Simulation summary

Crystal  Space group  Functional  Remark  Theoretical in-gap extent of unoccupied surface states below the bulk CBM [eV]  Theoretical extent of occupied surface states into the band gap [eV]  Theoretical total in-gap energy width of surface states [eV]
InMg$_2$AgS$_4$  Cm, no. 8  a search for surface states (r²SCAN+rVV10)  may differ on a face or cut of like energy  0.00  0.00  0.00
SnIn$_2$ZnP$_4$  I$\bar{4}$2m, no. 121  a search for surface states (r²SCAN)  may differ on a face or cut of like energy  0.21  0.00  0.21
BiGaTe  Pnma  a search for surface states (r²SCAN+rVV10)  may differ on a face or cut of like energy  0.00  0.00  0.00
Hf$_2$MgO$_5$  Cmcm, no. 63  a search for surface states (r²SCAN)  -  0.17  0.28  0.46
LaYO2(O2)  Cm  a search for surface states (r²SCAN)  -  0.25  0.31  0.57
InP  -  a search for surface states (r²SCAN)  -  0.00  0.00  0.00
rock-salt InN  Fm$\bar{3}$m, no. 225  a search for surface states (r²SCAN)  -  0.32  0.07  0.39
BiRhS  P213  a search for surface states (r²SCAN)  a narrow gap among heavy atoms, without spin-orbit coupling  0.19  0.19  0.38
Ti$_3$PbO$_7$  P2$_1$/m, no. 11  a search for surface states (r²SCAN)  -  0.00  0.00  0.00
Ag2HgSiTe4  I-42m  a search for surface states (r²SCAN+rVV10)  may differ on a face or cut of like energy; a narrow gap among heavy atoms, without spin-orbit coupling  0.00  0.00  0.00
SnIn$_2$ZnO$_6$  R3, no. 146  a search for surface states (r²SCAN)  may differ on a face or cut of like energy; a learned potential puts a cut that couldn't be used 0.25 J/m² lower  0.00  0.65  0.65
wurtz-stannite MgCu$_2$SiSe$_4$  -  a search for surface states (r²SCAN)  -  0.00  0.00  0.00